gaseous MoOI2 (name: diiodooxomolybdenum) was studied in binary-encounter-Bethe (BEB) theory on Hartree-Fock orbitals with an ωB97M-V threshold (remark: not checked against measurements; its ionization threshold is unsure; Hartree-Fock's electronic state may differ from DFT's), where its total electron impact ionisation cross-section at 10 eV equals 0.115 Å², its total electron impact ionisation cross-section at 12 eV equals 1.13 Å², its total electron impact ionisation cross-section at 15 eV equals 3.73 Å², its total electron impact ionisation cross-section at 20 eV equals 7.48 Å², its total electron impact ionisation cross-section at 30 eV equals 11.9 Å² and its total electron impact ionisation cross-section at 50 eV equals 14.7 Å².
gaseous InMe2(SiMe3) (name: dimethyl(trimethylsilyl)indium) was studied in binary-encounter-Bethe (BEB) theory on Hartree-Fock orbitals with an ωB97M-V threshold (remark: not checked against measurements), where its total electron impact ionisation cross-section at 10 eV equals 0.560 Å², its total electron impact ionisation cross-section at 12 eV equals 1.42 Å², its total electron impact ionisation cross-section at 15 eV equals 3.41 Å², its total electron impact ionisation cross-section at 20 eV equals 8.69 Å², its total electron impact ionisation cross-section at 30 eV equals 15.8 Å² and its total electron impact ionisation cross-section at 50 eV equals 21.5 Å².